formula, symmetry, experimental value, theory, modulus of rigidity [GPa], modulus of elasticity [GPa]
hexagonal Be1 Ge1 V1, P63/mmc, -, r2SCAN, 88.7, 217
orthorhombic B4 Ga2 Os9 W5, Cmmm, -, r2SCAN, 184, 467
orthorhombic N2 U1 W1, Pnma, -, r2SCAN, 130, 334
cubic CaF2, -, "shear modulus 42.5 GPa (fluorite), Young's modulus 96 GPa", PBE, 38, 98
tetragonal Au5 In1 Y2, P4/mmm, -, r2SCAN, 18, 51
diamond cubic Si, Fd-3m, "shear modulus 64 GPa (300 K), Young's modulus 162 GPa", r2SCAN+rVV10, 68, 166
orthorhombic Au3 Bi3 Gd2, Imm2, -, r2SCAN, 25, 67
LiBO2, Pna21, -, r2SCAN, 32, 77
cubic Pt1 Sn1 Te1, P213, -, r2SCAN, 61, 153
tetragonal Co2 Eu1 Ge2, I4/mmm, -, r2SCAN, 69.4, 169
tetragonal B2 Fe1 O4, I-4, -, r2SCAN+U, 76.1, 201
cubic Cu3 Nd3 Sb4, I-43d, -, r2SCAN+rVV10, 56, 137
monoclinic Ba1 F3 O2 Ta1, P21, -, r2SCAN+rVV10, 15, 41
GdCd2, P6/mmm, -, r2SCAN, 30.8, 79
rhombohedral C3 K2 Mg2 O9, R32, -, r2SCAN+rVV10, 42, 107
tetragonal K1 Ta1 Te4 Tl2, I-42m, -, r2SCAN+rVV10, 7, 19
Ce3Co5Ni, Imma, -, PBE, 39, 107
beta-Ag2Te, P21/c, -, r2SCAN+rVV10, 17, 47
tetragonal Ge2 K1 Rh2, I4/mmm, -, r2SCAN, 33, 78
orthorhombic B1 Cu1 Zr1, Cmcm, -, r2SCAN, 100, 251
triclinic Mo4 O15 Pr2, P-1, -, r2SCAN+rVV10, 21, 56
YMgSi, P-62m, -, r2SCAN, 53, 128
LiMoB4, P6/mmm, -, r2SCAN, 132, 311
monoclinic Os2 S3 Sb1, C2/m, -, r2SCAN, 102, 251